DFT results

The point defect Mo_Fe in FeIr3 (Pm-3m, No. 221) (11.1% Mo) was studied in PBEsol+DMFT, where its largest lasting moment of a d shell in the paramagnet equals 1.221 μB and its largest instantaneous moment of a d shell equals 2.182 μB.
Within PBEsol+DMFT, MoS2Cl3 (P2_1/c, No. 14) is found to have a largest lasting moment of a d shell in the paramagnet of 0.040 μB and a largest instantaneous moment of a d shell of 1.689 μB.
Ca3FeN3 (P6_3/m, No. 176) was studied in PBEsol+DMFT, where its largest lasting moment of a d shell in the paramagnet equals 2.539 μB and its largest instantaneous moment of a d shell equals 2.844 μB.
A neutral Ti vacancy in TiCoAl (I4mm) (27-atom cell) was studied in PBEsol+DMFT, where its largest lasting moment of a d shell in the paramagnet equals 0.284 μB and its largest instantaneous moment of a d shell equals 1.647 μB.
VFeP (Pnma, No. 62) was studied in PBEsol+DMFT, where its largest lasting moment of a d shell in the paramagnet equals 0.241 μB, its largest instantaneous moment of a d shell equals 1.862 μB and its mass enhancement of the quasiparticles equals 1.337.
Within PBEsol+DMFT, a (111)-oriented L12 MnPd3 surface (Pm-3m, No. 221) (4.4 Å film) is found to have a largest lasting moment of a d shell in the paramagnet of 4.197 μB and a largest instantaneous moment of a d shell of 4.262 μB.
Within PBEsol+DMFT, Pd5SnTe2 (I4/mmm, No. 139) is found to have a largest lasting moment of a d shell in the paramagnet of 0.016 μB, a largest instantaneous moment of a d shell of 0.723 μB and a mass enhancement of the quasiparticles of 1.026.
A neutral Al vacancy in MnAlGe (Pnma) (24-atom cell) was studied in PBEsol+DMFT, where its largest lasting moment of a d shell in the paramagnet equals 1.725 μB and its largest instantaneous moment of a d shell equals 2.518 μB.
Ta substituting for Nb in NbCo5 (F-43m) (1 in 4) was studied in PBEsol+DMFT, where its largest lasting moment of a d shell in the paramagnet equals 1.369 μB and its largest instantaneous moment of a d shell equals 1.780 μB.
MnNi3Te4 (P-43m, No. 215) was studied in PBEsol+DMFT (remark: not the ground state; doubtful: the result may owe much to the strain of another method's geometry), where its largest lasting moment of a d shell in the paramagnet equals 2.703 μB and its largest instantaneous moment of a d shell equals 3.159 μB.
The (100) surface of Fe2Al (I4/mmm) (5.7 Å film) was studied in PBEsol+DMFT, where its largest lasting moment of a d shell in the paramagnet equals 2.603 μB and its largest instantaneous moment of a d shell equals 2.767 μB.
Within PBEsol+DMFT, BaFe2Se4 (I4/m, No. 87) (remark: not the ground state) is found to have a largest lasting moment of a d shell in the paramagnet of 1.192 μB, a largest instantaneous moment of a d shell of 2.129 μB and a mass enhancement of the quasiparticles of 2.486.
Within PBEsol+DMFT, a neutral Si vacancy in MnAlSi (Pnma) (24-atom cell) is found to have a largest lasting moment of a d shell in the paramagnet of 1.605 μB and a largest instantaneous moment of a d shell of 2.406 μB.
The point defect Zn_Fe in FeF3 (I4_1/amd, No. 141) (1 in 8) was studied in PBEsol+DMFT, where its largest lasting moment of a d shell in the paramagnet equals 4.796 μB and its largest instantaneous moment of a d shell equals 4.815 μB.
Within PBEsol+DMFT, Sr2Ni3 (P-3m1, No. 164) is found to have a largest lasting moment of a d shell in the paramagnet of 0.172 μB, a largest instantaneous moment of a d shell of 0.979 μB and a mass enhancement of the quasiparticles of 1.635.
FeSi-type RuSi was studied in PBEsol+DMFT, where its largest lasting moment of a d shell in the paramagnet equals 0.043 μB and its largest instantaneous moment of a d shell equals 1.423 μB.